According to HSE06-D3(BJ), the band of the O-H stretch of weakly hydrogen-bonded OH bonded to Si (the higher in wavenumber of 2 such; 4 modes per cell) on α-cristobalite SiO₂(101) slab bearing 4.9 single silanols (≡Si-OH) per square nanometer of surface (1.6 nm² cell) has an average length of the bonds undergoing the stretching vibration of 0.960 Å.